Calculated properties

carbon (Fd-3m, no. 227), substitutional Ni atom (Ni<sub>C</sub>) by DFT-r2SCAN -> d<sub>NN</sub>(Ni–C) at q = +1 1.74 Å, Ni displacement from the ideal lattice site, charge state +1 0.09 Å, d<sub>NN</sub>(Ni–C) at q = -1 1.75 Å, Ni displacement from the ideal lattice site, charge state -1 0.00 Å, d<sub>NN</sub>(Ni–C) at q = -2 1.74 Å, Ni displacement from the ideal lattice site, charge state -2 0.11 Å
a single Ni adatom on Cu(111) by DFT-PBEsol (remark: the same calculation in r2SCAN+rVV10 missed its lab check on metal adatoms) -> ΔE<sub>ads</sub> from the free atom (negative = exothermic) -3.609 eV
Mo(110), with half a layer of O in threefold hollows (2×1), C atom (bonded to O and 2 C, and to Mo of the surface) of intact adsorbed hexafluoroacetylacetone (enol), coverage 0.89 per nm² by PBEsol ΔSCF on r2SCAN+rVV10 geometries (remark: its lab check passed, but had no case like this; at best metastable, as a reacted form is lower) -> carbon 1s electron binding energy below the Fermi level after calibration against a single experimental peak 285.90 eV
SrZrO<sub>3</sub> crystallized in a perovskite lattice, orthorhombic Pnma film, (001) epitaxy, isotropic in-plane strain +2% by DFT-PBEsol (remark: not checked against measurements) -> wavenumber of the lowest-lying optic mode at the Brillouin-zone centre (20-atom cell, no LO–TO splitting) 79 1/cm, highest optical phonon frequency at q = 0 (20-atom cell, no non-analytical correction) 757 1/cm
gas-phase reaction MoCpEt(CO)3 + NH3 → MoEt(NH2)(CO)3 + CpH by CCSD(T)//PBE0-D3(BJ) (remark: not checked against measurements) -> enthalpy change of the reaction at 298 K 196.9 kJ/mol
amorphous InGaZnO_x (In/Ga/Zn molar ratio 3/1/2), O atom (bonded to 3 In and 1 Zn; 2.84 Å from the defect) at an O vacancy (charge +2; the missing O was bonded to 1 In and 2 Zn; nearest metals Zn at 2.2 Å, In at 2.6 Å, Zn at 2.9 Å, Zn at 3.2 Å and In at 3.2 Å) by DFT-r2SCAN (remark: such values missed their lab check; a learned potential made the glass) -> nuclear quadrupole coupling constant C_Q of ¹⁷O 3.44 MHz, quadrupolar asymmetry 0.60
isolated neutral Ca–Zr atom pair, pair potential normalized to the Coulomb repulsion of the bare nuclei, lowest electronic state obtained by scalar-relativistic r2SCAN (remark: not checked against measurements; r2SCAN's free Zr atom has a configuration that isn't the lowest in CCSD(T)) -> screening function of the repulsive pair potential at 1 Å 0.0113, screening function of the repulsive pair potential at 1.1 Å 0.00822, screening function of the repulsive pair potential at 1.2 Å 0.00593, screening function of the repulsive pair potential at 1.3 Å 0.00429, screening function of the repulsive pair potential at 1.4 Å 0.00308, screening function of the repulsive pair potential at 1.5 Å 0.00218
amorphous HfO<sub>2</sub> with 6.7 F/nm², ligand transfer F* + Hhfac → hfac* + HF, which hands hfac to a top Hf atom (originally bonded to 5 F and 1 O), cell area 1.19 nm² by HSE06-D3(BJ)//r2SCAN+rVV10 (remark: not checked against measurements; one patch of a glass that a learned potential made; the surface is metastable, as it has a lower form) -> binding energy of the reactant on the surface before reaction (negative if bound) -1.26 eV, reaction energy ΔE = E(separated products) − E(separated reactants) -0.46 eV, reaction energy before product desorption, relative to the separated reactants -0.26 eV, desorption energy of the gaseous reaction product -0.20 eV, ΔE (separated reactants → separated products, most stable surface structure found) -0.47 eV